Calculated properties

1. Al/AlP(110) stack: r2SCAN specific interfacial energy 1.22 J m-2
2. Cr₃Si/InGaAs₂(001) stack: r2SCAN specific interfacial energy 1.95 J m-2